Formula & Method & Remark & Electron barrier [eV] & Hole barrier [eV] & measured \\
\hline
orthorhombic FeAl$_6$(111) contact on orthorhombic Si$_2$CN$_4$(100) & r²SCAN+rVV10 with HSE06 band edges & this method failed a lab check: a barrier's change between two metals on one substrate & 2.95 & 2.82 & - \\
Zn deposited on Si(111) & r²SCAN with HSE06 band edges & - & 0.74 & 0.38 & Zn on Si: Schottky barrier for electrons = 0.75 eV (300 K, n-type), Schottky barrier for holes = 0.5 eV (p-type) \\
body-centered cubic Ta(110) contact on cubic AlAs(110) & r²SCAN+rVV10 with HSE06 band edges & this method failed a lab check: a barrier's change between two metals on one substrate & 0.73 & 1.25 & - \\
Ge–a-TiZrO$_4$ interface & r²SCAN with hybrid band edges & a learned potential made the glass; this method failed its lab check & 1.572 & 2.846 & - \\